DFT results

DFT (r2SCAN) gives NbPtGa₂ (space group P4/mmm) an absorptive part ε2 of the interband dielectric function averaged from 800 to 2500 nm of 22.
hybrid DFT (HSE06) predicts that KMnInCl₄ (space group P2₁/m) has a calculated energy band gap of 4.39 eV.